DFT results

Compound	Space group	Case	Theory	Remark	Result
amorphous In-Ga-Zn oxide (In:Ga:Zn = 4:2:3)	-	O atom (neighbours Zn at 1.94 Å (which has 4 O), Ga at 1.99 Å (5 O), In at 2.06 Å (5 O); 2.38 Å from the defect) at an O vacancy holding one H (charge -1; as H on metal; the missing O was bonded to 3 In and 1 Zn; nearest metals In at 2.2 Å, In at 2.2 Å, Zn at 2.3 Å, In at 2.3 Å and Ga at 3.2 Å)	HSE06 on r²SCAN geometries	such values missed their lab check; a learned potential made the glass; it may ionize in a larger cell; metals trap two of the electrons, and in HSE06 such forms are almost never as stable as charge +1; the sign means little, as η is near 1	¹⁷O quadrupole coupling constant (C_Q) 4.42 MHz; asymmetry η_Q of the quadrupole coupling tensor 0.99
tBuNH2 adsorbed on TiN(111), with a full layer of NH in the places of the next N	-	intact molecule, surface coverage 1.08 nm^-2	r²SCAN+rVV10	an idealized termination	energy cost of deforming the surface to its adsorbed geometry 0.04 eV; deformation energy of the adsorbate 0.00 eV; adsorbate-surface interaction energy relative to the deformed fragments -0.52 eV; nonlocal dispersion contribution to the adsorption energy -0.32 eV
one Mo atom on free-standing pristine monolayer 1H-TaS2	-	-	rev-vdW-DF2	not checked against measurements; a trap on the path costs more to leave	E_b for penetration through the sheet, from the landing site 2.25 eV
HfO2 (polar orthorhombic Pca2₁) doped with Sr on 3.12% of the cation sublattice and charge-balanced by vacancies on 1.56% of O sites	-	(111) film with ε_xx = ε_yy = +2% in the film plane, one Hf31SrO63 SQS supercell, homogeneous reversal via space group Pbcm, O atoms traversing the cation planes	r²SCAN+rVV10	-	mean anion travel with respect to the cation sublattice 0.739 Å; effective anion charge averaged over the switching path -2.04 e
Hf0.5Zr0.5O2:Ca (3.12 cat%) in the monoclinic P21/c phase with compensating V_O on 1.56% of sites	-	Zr16Hf15CaO63 SQS supercell, one configuration, matched to the polar phase's (001) plane at +1% biaxial strain, own lowest-energy orientation	HSE06 on r²SCAN+rVV10 geometries	not checked against measurements	energy difference from the polar Pca2_1 film, E − E_film(Pca2_1) -53.1 meV per formula unit
amorphous In-Ga-Zn oxide (In:Ga:Zn = 2:3:1)	-	O vacancy (charge +1; the missing O was bonded to 2 In and 1 Ga; nearest metals In at 1.7 Å, Ga at 1.8 Å, In at 2.5 Å, Ga at 2.9 Å and Zn at 3.0 Å)	HSE06	not checked against measurements; a learned potential made the glass	energy relative to the average of the two neighboring charge states (positive if this form is never stable) 0.52 eV
hydroxylated monoclinic ZrO2(-111) with 4.5 bridging OH/nm²	-	reaction OH* + CF3COOH → O2CCF3* + H2O (surface group's replacement), in-plane supercell area 1.33 nm²	rev-vdW-DF2//r²SCAN+rVV10	not checked against measurements	energy change from the separated reactants to the separated products, at the energetically preferred site found -1.18 eV
5-layer stack of BN in Ab Bc Ab Ca Ac stacking	-	registry given bottom first, anions in caps	r²SCAN+rVV10	not checked against measurements	valence-band maximum (VBM) energy referenced to the upper vacuum level, at a fraction 0.95 of the path from Γ to K -6.095 eV; layer-resolved VBM weight (layer 1, numbered bottom to top) 0.00 %; layer-resolved VBM weight (layer 2, numbered bottom to top) 0.00 %; layer-resolved VBM weight (layer 3, numbered bottom to top) 1 %; layer-resolved VBM weight (layer 4, numbered bottom to top) 38 %; layer-resolved VBM weight (layer 5, numbered bottom to top) 61 %
unmodified copper (111)	-	ordered monolayer of the alcohol C12H26O (R-OH → RO* + ½ H2, R = dodecyl), areal density 4.55 nm⁻², 1-molecule supercell	rev-vdW-DF2	this kind of calculation missed its lab check	monolayer thickness (top atom of the uncoated surface to top atom of the molecules, excluding H) 13.6 Å
amorphous Ta2O5 with 4.7 OH per nm²	-	reaction O-[C4H12NSi]* + Hf(NMe2)4 → O-Hf(NMe2)3* + [C4H12NSi]NMe2 (Hf(NMe2)4 = tetrakis(dimethylamido)hafnium) at a full inhibitor layer of bis(dimethylamino)dimethylsilane (bound by SiMe2(NMe2)2 + H* → SiC4H12N* + C2H7N; 3.1 per nm²), less one molecule per cell,, 1.27 nm² cell, gas at 10 Pa	transition-state theory on rev-vdW-DF2//r²SCAN+rVV10	not checked against measurements; from a constrained structure, not a true saddle; one patch of a glass that a learned potential made; other bonds change too; the slab has a lower form; the true top may be higher; with estimated vibrations	log10 of the site-normalised net rate (s⁻¹) at 150 °C, parallel reactions not considered -18.8; log10 of the site-normalised net rate (s⁻¹) at 250 °C, parallel reactions not considered -16.5; log10 of the site-normalised net rate (s⁻¹) at 350 °C, parallel reactions not considered -14.9
asymmetric 50.1° grain boundary (2 -3 0)/(-2 8 -7) (Σ39) in bcc Mo	-	-	PBEsol	not checked against measurements	interfacial energy of the grain boundary 2.12 J m⁻²
CoAl (cobalt monoaluminide)	Pm-3m	substrate-free layer, 1.84 nm thick, parallel to the (100) plane, 13-atomic-layer slab with two Al-terminated surfaces	PBEsol	not checked against measurements	per-atom excess energy E_exc vs. bulk (0 K, extra atoms vs. Al metal) 0.116 eV/atom; 0 K surface excess energy per nominal area with a metallic Al reservoir for off-stoichiometric atoms 1.51 J m⁻²
amorphous oxide with a metal composition of In:Ga:Zn = 3:2:1	-	13 O atoms (those within 4 Å of the defect) at an O vacancy holding one H (charge -1; as H on metal; the missing O was bonded to 2 In and 1 Zn; nearest metals In at 2.0 Å, Zn at 2.3 Å, In at 2.5 Å, Ga at 2.8 Å and Ga at 3.4 Å)	r2SCAN	not checked against measurements; a learned potential made the glass; it may ionize in a larger cell; metals trap two of the electrons, and in HSE06 such forms are almost never as stable as charge +1; without the cell's charged background, about 0.2 eV higher per unit of positive charge	initial-state ⟨E_B(defect) − E_B(no defect)⟩ for the O 1s level of the same atoms 0.09 eV
bare W(110) slab	-	pentakis(dimethylamido)tantalum adsorbed on a full inhibitor layer of aniline (bound by aniline → C6H6N* + ½ H2; 2.0 per nm²), in-plane cell area 1.48 nm²	r²SCAN+rVV10	-	shortest H···H distance between the molecule and an inhibitor 2.05 Å; z(Ta, precursor) − z(top heavy atom, undisturbed layer) 3.5 Å; net QTAIM (Bader) charge of the adsorbed species -0.05 e
F_O in a-In2O3	-	in place of an O atom that had three In nearest neighbors at 2.09, 2.10 and 2.17 Å	HSE06	a learned potential made the glass; not checked against measurements; one site in one model	trap depth E_c − E_t (+/-) -1.24 eV
gas-phase dissociation TaCl5(NCMe) → TaCl4(NCMe) + Cl	-	NCMe: acetonitrile	r²SCAN-D4//ωB97X-D3(BJ)	not checked against measurements	0 K bond dissociation energy 3.72 eV